Computed values

rev-vdW-DF2 gives HCO on Rh(111) in the presence of preadsorbed acac (1.9 ligands/nm²) (1.57 nm² cell, acac: acetylacetonate) (remark: this method missed its lab check on clean surfaces) a formation energy taking CH4(g), H2O(g) and H2(g) as reference states of 1.26 eV.